{"compound": "In3GaP4", "space_group": "P-43m", "method": "PET-OMat-S (machine-learned potential)", "mixing enthalpy with respect to F-43m GaP and F-43m InP [meV atom⁻¹]": 14.27}